α-In2Se3-type monolayer of Ga2S3 at the transition state of uniform polarization reversal, the polar form is taken with its fourfold metal below and sixfold above, doped by two symmetric gates, carriers at 300 K, atoms held fixed / GGA-PBEsol (remark: not checked against measurements) / electronic free energy relative to its polar form with 10×10¹³ holes per cm² 66.04 meV per 5-atom cell / electronic free energy relative to its polar form with 3×10¹³ holes per cm² 100.50 meV per 5-atom cell / electronic free energy relative to its polar form with 1×10¹³ holes per cm² 113.31 meV per 5-atom cell / electronic free energy relative to its polar form with no carriers 120.19 meV per 5-atom cell / electronic free energy relative to its polar form with 1×10¹³ electrons per cm² 121.78 meV per 5-atom cell / electronic free energy relative to its polar form with 3×10¹³ electrons per cm² 124.87 meV per 5-atom cell